{"formula": "W", "sg": "Pm-3n", "case": "Fe migration by the interstitial mechanism", "xc": "RPBE on r2SCAN geometries", "remark": "the same calculation in r2SCAN missed its lab check", "energy of the highest saddle above the substitutional guest [eV]": 4.91}